Al (I4/mmm) by DFT-LDA (remark: doubtful) => mean Fermi velocity 14.76 10⁵ m/s
Sr2Fe2OS2H2 (I4/mmm), on the lattice of Sr2Fe2OS2F2 by r2SCAN meta-GGA => magnetic moment 0.9 μB/atom
Ti2Cr (Cmcm), -1.5% biaxial strain in the (001) plane, other dimensions held by r2SCAN meta-GGA => mean distance to the nearest neighbour 2.423 Å, shortest distance from Cr to its first shell of neighbours 2.416 Å, longest distance from Cr to its first shell of neighbours 2.438 Å
Au3Ag (Pmm2), at 4.5 GPa by GGA-PBEsol => volume 16 Å³/atom
Nb2CrCu (Fm-3m) by r2SCAN+rVV10 (remark: doubtful) => mean Fermi velocity 3.464 10⁵ m/s
FeBiTe (P21/c) by r2SCAN meta-GGA (remark: doubtful: the cells may differ in a second way, such as a distortion that only some of them made, so their differences needn't come from the stated change) => computed band gap 0.4 eV
GdIr2Ga2 (I4/mmm), -1% uniaxial strain along [001] by r2SCAN meta-GGA => magnetic moment 1.4 μB/atom
CuZn2Ge (Pmm2) by PET-OMAD-S (machine-learned potential) (remark: doubtful: it relaxed to a cell whose proportions differ from the given one's by over 8%) => volume 14 Å³/atom
V2Ru (P-3m1) by HISS+SOC => density of states within about 0.2 eV of the Fermi level 0.278 states/eV per atom
Hf3V3C5N (P4/mmm) by HSE12 (remark: doubtful) => volume 11 Å³/atom
ZrMoN (P4/nmm), +0.5% uniaxial strain along [110] by r2SCAN meta-GGA => electron-phonon coupling constant λ 0.511, electrons' mean free path at 300 K 7.049 nm
BiSb3O8 (C2), +2% biaxial strain in the (001) plane by r2SCAN meta-GGA => longest distance from O to its first shell of neighbours 2.214 Å, strain normal to the (001) plane -1.569 %
CaIrPtO6 (P312) by PET-OMat-S (machine-learned potential) => volume 13 Å³/atom
Hg2SiGePAs3 (P1) by r2SCAN meta-GGA => formation energy 0.0 eV/atom
V2MoS5Te (P3m1) by HSE06+D3(BJ) => computed band gap 0.0 eV
LuPtP (P-6m2) by r2SCAN meta-GGA => volume 18 Å³/atom
PdInSn (Cmmm) by PET-MAD-S 1.6 (machine-learned potential) => formation energy -0.4 eV/atom
Pd5Ge (R32), on the lattice of Pd5Sn by r2SCAN meta-GGA => lowest optical phonon at the zone centre (negative if imaginary) -26.84 cm⁻¹
Mg2CdS2Se (Cmc21) by DFT-LDA => computed band gap 2.1 eV
LaMg6Al2 (P4/mmm) by r2SCAN meta-GGA => resistivity at 300 K 14 μΩ cm
Sr2AlAsO6 (Fm-3m) by LDA (VWN) => computed band gap 1.4 eV
BaSrSn2N4 (I-4), +1% uniaxial strain along [110] by r2SCAN+rVV10 => volume 18 Å³/atom
tetragonal SnP by GGA-PBEsol => elastic Debye temperature 313.7 K
AuIn2Pd2Sb (R-3m) by HSE06 hybrid DFT (remark: doubtful: it includes the strain energy of another functional's geometry) => formation energy -0.4 eV/atom